Cd2Hg2SeTe3 in Pm, Ag substituting for Cd (next to 1 Se and 3 Te), 1 in 8 by r²SCAN+rVV10 (remark: doubtful: it includes the strain energy of another functional's geometry) → substitution energy 1.5 eV